TiTaSe4 (No. 10) by r²SCAN+rVV10 => volume per atom 22.1 A^3/atom
CeAlGeO (No. 129) by r²SCAN => nearest-neighbour bond length d(Ce–O) 2.36 Å, nearest-neighbour bond length d(Al–Ge) 2.57 Å
Co2HfIn (No. 225) by r²SCAN (remark: metallic, and in good metals electrons carry most of the heat) => bulk-to-shear modulus ratio 1.57, longitudinal sound velocity 4.91 km s⁻¹, shear sound velocity 2.88 km s⁻¹, mean sound speed 3.19 km s⁻¹, θ_D 383 K, minimum lattice thermal conductivity κ_min 0.97 W/(m K)
GaCrTaO6 (P42nm) by r²SCAN+U => m*_DOS (electrons) 4.8 mₑ, effective conduction band density of states (300 K) 2.7e+20 cm⁻³, energy distance to the next-lowest conduction band with the same spin orientation 0.00 eV, exchange splitting between the conduction band minima of the two spin channels 1.76 eV, m_h 2.6 mₑ, effective hole mass for density of states calculations 2.2 mₑ